{"compound": "hydroxylated wurtzite ZnO(0001), with 5.6 bridging OH per nm²", "system": "surface Zn atom (bonded to 4 O; 1.3 Å below the adsorbate-free surface's top heavy atom) beside the adsorbed product of the step OH* + CF3COOH → O2CCF3* + H2O, coverage 0.92 per nm²", "method": "r2SCAN ΔSCF on r2SCAN+rVV10 geometries", "remark": "its lab check passed, but had no case like this; the slab has an unscreened polarization field; the product may have lower forms", "relaxation contribution to the Zn 2p3/2 chemical shift with respect to the substrate peak [eV]": 0.22}